First-principles data

compound & space group & case & method & result \\
\hline
tetragonal FeCo₂ intermetallic & P4/mmm, #123 & neutral point defect V_Co (next to 8 Fe), 24-site supercell & r2SCAN & DOS within ~0.4 eV of EF 0.669 states/eV per atom; spin polarisation near the Fermi level -60.19 %; total spin moment per cell 51.28 μ_B; maximum local spin moment 3.066 μ_B \\
rhombohedral Y₄Cu₂ZnGa intermetallic & R-3m, #166 & neutral point defect V_Y (next to 4 Cu, 3 Ga and 1 Zn), 32-site supercell & r2SCAN & DOS within ~0.4 eV of EF 0.692 states/eV per atom \\
trigonal Zr₂TiSn₂Se₁₀ (zirconium titanium tin selenide) & P3m1, #156 & neutral point defect Ti_Zr (site 2 of 2), 45 atoms per supercell, pure elements as reference & rVV10 & defect formation enthalpy ΔHf 0.90 eV \\
Sc2W2C3 & C2/m & (001) surface, 15.5 Å film & r2SCAN & specific surface energy 2.29 J m⁻² \\